DFT results

According to HSE06, B_{Si}–Au_{Si} in c-Si (charge +1, spin 1/2, about C3v symmetry, nucleus: Si with 4 Si at 2.35 to 2.39 Å, 3.61 Å from the atom with the most spin, mean of 3 alike) (remark: sensitive to the k-mesh) has a net spin on the atom (in its Voronoi cell) of 0.046 electrons, a net s spin on the atom (in its PAW sphere) of 0.004 electrons, a net p spin on the atom (in its PAW sphere) of 0.019 electrons and a net d spin on the atom (in its PAW sphere) of 0.001 electrons.